Calculated properties

formula, space group, system, method, relative change in the (0001) interplanar spacing [%]
ZrTi3N4, R-3m, -1.6% biaxial strain in the (0001) plane, PBEsol, 1.250
Na2SeO3, P321, +1.5% biaxial strain in the (0001) plane, PBEsol, -0.804
lithium hexafluoromanganate(IV), P-3m1, -1% biaxial strain in the (0001) plane, PBEsol, 0.649
MoNbSe8W2, P3m1, -2.4% biaxial strain in the (0001) plane, PBE+D3(BJ), 1.017
LaNd, R-3m, +0.75% biaxial strain in the (0001) plane, PBE, -0.268
AlGa2In3P6, P31m, -1% biaxial strain in the (0001) plane, PBEsol, 0.497
Cd2Zn2S3Se, P3m1, +1% biaxial strain in the (0001) plane, PBEsol, -0.741
Ga3InSb4, P3m1, -1.5% biaxial strain in the (0001) plane, PBEsol, 0.733
CaCu5-type lanthanum pentanickel, -, -0.5% biaxial strain in the (0001) plane, PBEsol, 0.362
hexagonal lanthanum oxide, -, +1% biaxial strain in the (0001) plane, PBE, -1.203
CNZr3, R3c, +3.6% biaxial strain in the (0001) plane, PBE, -2.134
CN2Nb2Ta, P3m1, +1% biaxial strain in the (0001) plane, PBEsol, -0.317
Pt2Se3Te, P3m1, -1.6% biaxial strain in the (0001) plane, rev-vdW-DF2, 1.132
Co7Ge3Si3Ti4, R3m, -1% biaxial strain in the (0001) plane, r2SCAN, 0.582
InAlN2, P3m1, +0.75% biaxial strain in the (0001) plane, LDA, -0.452
pilsenite (Bi4Te3), R-3m, -3% biaxial strain in the (0001) plane, PBE, 4.037